* Hg3S2Se (P63mc): PET-MAD-S 1.6 (machine-learned potential) bulk modulus K 51 GPa
* In₅AgLa (P4/mmm): PET-OMAD-S (machine-learned potential) bulk modulus K 55 GPa
* MgTe (F-43m): DFT (r2SCAN) bulk modulus K 38 GPa
* Lu₂B₃C (Imm2): PET-OMAD-S (machine-learned potential) bulk modulus K 144 GPa
* Mg2PtSn (P4/mmm): DFT-PBEsol bulk modulus K 71 GPa
* NbRh4Al5 (P4/mmm): DFT-PBEsol bulk modulus K 196 GPa
* AlGaSrTe₄ (P4/nbm): PET-OMat-S+D3(BJ) (machine-learned potential) bulk modulus K 27 GPa
* ordered Zr₃ZnAl₀.₅In₁.₅ (I4mm): DFT-PBEsol bulk modulus K 107 GPa
* ordered Sr₁.₅Ca₀.₅Mg₃Ga (R3m): PET-OMat-S (machine-learned potential) bulk modulus K 24 GPa
* Na2Al2S3Te (C2): MACE-MPA-0 (machine-learned potential) bulk modulus K 31 GPa
* CsGeH₃ (R3m): DFT (r2SCAN) bulk modulus K 11 GPa
* ordered Zr₀.₅Hf₀.₅N (Pmma): SevenNet-0 (machine-learned potential) bulk modulus K 259 GPa